optB88-vdW//rev-vdW-DF2 predicts that the reaction Rh(cod)(Cp)* → Rh(cyclo[CCH2CH2CHCHCH2CH2CH])(Cp)* + H* on Rh(211) (cod: 1,5-cyclooctadiene) (remark: the same calculation in rev-vdW-DF2 missed its lab check) has an Ea from the adsorbed reactant of 0.42 eV and an ETS relative to the gas-phase reactant of -2.65 eV. PBEsol gives rutile TiO2 with 2 Ti replaced by Al and 1 oxygen vacancy in a supercell of 16 formula units (most energetically favorable configuration examined, (110) film with +2% biaxial misfit strain, symmetry Cm) (remark: not checked against measurements; the rutile cell can't hold a distortion that may lower it; for one orientation of the dopants) a calculated energy gap of 1.99 eV. r2SCAN predicts that an O atom (bonded to 2 In and 2 Zn at 1.94 to 2.24 Å) in amorphous In-Zn oxide (In:Zn = 1:2) (defect-free, quenched sample 1) (remark: such values missed their lab check; a learned potential made the glass) has a ¹⁷O QCC (C_Q) of 1.32 MHz and an asymmetry ηQ of the quadrupole coupling tensor of 0.60. HSE06-D3(BJ)//r²SCAN+rVV10 predicts that the reaction YI* + 2 F* → Y vacancy + YF2I(g) at a top Y atom (originally bonded to 8 F) on YF3(010) (1.66 nm² cell) (remark: not checked against measurements) has an etch product desorption energy of 5.96 eV. HSE06 on r²SCAN geometries gives SiGe (F-43m) with In on 3.12% of the Ge sites (7.3×10²⁰ cm⁻³) (ordered alloy, periodic array of neutral dopants, at the undoped r2SCAN lattice, no spin-orbit coupling) (remark: not checked against measurements) a no. of itinerant holes per dopant atom of 1 and a calculated forbidden energy gap of the dopant-free host of 1.091 eV. HSE06 predicts that polar orthorhombic (Pca21) HfO2 with Ce on 3.12% of the cation sites (0 GPa, Hf31CeO64 quasirandom supercell, single configuration) (remark: not checked against measurements) has a calculated energy gap (counting any defect levels) of 4.16 eV. ωB97M-V//r²SCAN+rVV10 predicts that the reaction Mg(NMe2)2* → Mg vacancy + Mg(NMe2)2(g) at a top Mg atom (originally bonded to 5 F) on MgF2 (110) surface (1.58 nm² surface cell) (remark: not checked against measurements; a state may be metastable) has an etch product desorption energy of 3.66 eV. r2SCAN predicts that an O atom (bonded to 1 Ga and 2 Zn; 2.65 Å from the defect) at an O vacancy holding one H (charge -1; as H on metal; the missing O was bonded to 1 Ga and 2 Zn; nearest metals Zn at 2.0 Å, Zn at 2.0 Å, Ga at 2.1 Å, In at 2.6 Å and Ga at 3.3 Å) in amorphous oxide with a metal composition of In:Ga:Zn = 5:1:3 (remark: not checked against measurements; a learned potential made the glass; metals trap two of the electrons, and in HSE06 such forms are almost never as stable as charge +1; without the cell's charged background, about 0.2 eV higher per unit of positive charge; with the core hole its sign may differ) has an initial-state oxygen 1s core-electron binding energy minus its mean value in the film without defects of -0.10 eV and an initial-state chemical shift of the O 1s XPS binding energy from the same atom's defect-free value of -0.09 eV. r²SCAN+rVV10 predicts that the reaction Ru(cymene)(chd) → C16H21Ru* + H* (by C-H scission; Ru(cymene)(chd) = (1,3-cyclohexadiene)(p-cymene)ruthenium) at a full inhibitor layer of acetylacetone (enol) (bound by Hacac → C5H7O2* + ½ H2; 2.5 per nm²) on bare ruthenium(0001) (1.57 nm² supercell) (remark: the inhibitors move aside, over an unknown barrier) has a C–H distance of the forming or breaking bond in the activated complex of 1.61 Å, a H–Ru distance of the forming or breaking bond in the activated complex of 1.67 Å and a C–Ru distance of the forming or breaking bond in the activated complex of 2.17 Å. CCSD(T)//ωB97X-D3(BJ) gives the ionizing collision of an electron with a free WO2Br molecule producing WO2 + Br⁺ + 2e (remark: not checked against measurements; some of this molecule's thresholds have a large triples correction) an Eth (thermochemical, 0 K) of 15.79 eV. transition-state theory on PBEsol with r²SCAN+rVV10's prefactor predicts that a single Ir adatom at a B step (with a triangular microfacet), with Ta in every second site of its edge, of Ir(111) (remark: the same calculation in r2SCAN+rVV10 missed its lab check on barriers; the added element's arrangement is assumed) has an on-terrace surface-diffusion hopping rate per path at 25 °C of 32000 s⁻¹, an on-terrace surface-diffusion hopping rate per path at 100 °C of 1.2e+06 s⁻¹, an on-terrace surface-diffusion hopping rate per path at 250 °C of 8e+07 s⁻¹ and an on-terrace surface-diffusion hopping rate per path at 400 °C of 8.1e+08 s⁻¹. r²SCAN + Boltzmann transport with a constant relaxation time predicts that LaRuGe3 (lanthanum ruthenium germanide) (space group No. 107) (DFT-r2SCAN optimised crystal structure) (remark: this method missed its lab check on Hall coefficients for a constant mean free path) has a low-field Hall coefficient R0 for H ∥ a at T = 295 K of 2.15 ×10⁻¹⁰ m³/C, an initial slope dρ_H/dB of the ordinary Hall resistivity at 295 K for B ∥ c (negative if electron-like) of 3.81 ×10⁻¹⁰ m³/C and an ordinary RH at 295 K (low-field limit, directional average, negative if electron-like) of 2.71 ×10⁻¹⁰ m³/C. r²SCAN + T-matrix and Boltzmann transport predicts that the Au(In) defect in InP (indium phosphide) (charge -2, defect conc. 1E20 cm-3, w/o free-carrier scattering) (remark: this method missed its lab check on dopants that give free carriers; the defect's scattering is probably a little low) has an avg. phonon-defect scattering rate (ΔIFC only, f = 0.5 THz) of 0.018 ns⁻¹, an avg. phonon-defect scattering rate (ΔIFC only, f = 1 THz) of 0.89 ns⁻¹, an avg. phonon-defect scattering rate (ΔIFC only, f = 1.5 THz) of 85 ns⁻¹, an avg. phonon-defect scattering rate (ΔIFC only, f = 2 THz) of 40 ns⁻¹ and an avg. phonon-defect scattering rate (ΔIFC only, f = 3 THz) of 38 ns⁻¹. non-spin-polarized r²SCAN+rVV10//rev-vdW-DF2 gives the reaction CH3CHCHC* → CH2CHCHC* + H* on IrAl(110) (remark: the same calculation in rev-vdW-DF2 missed its lab check; these minima needn't be the lowest) an Ea (forward, from the last local minimum before the TS) of 0.568 eV and a reverse barrier from the local minimum just after the transition state of 0.684 eV. r²SCAN-D4//ωB97X-D3(BJ) predicts that the gas-phase dissociative electron attachment e⁻ + Me2SO2 → CH3SO2CH2⁻ + H (parent molecule: dimethyl sulfone) (remark: not checked against measurements) has an Eth (thermochemical, 0 K) of 2.31 eV. r2SCAN gives an O(i)-B(C) pair in 4H-SiC (4H polytype, charge -1, on the C site with 4 Si at 1.89 Å, atom: Si with 1 B at 1.89 Å and 3 C at 1.90 Å, 1.9 Å from the defect) a ground-state Bader charge of Si of 2.56 e and a defect-induced change in the Bader charge on silicon of -0.18 e.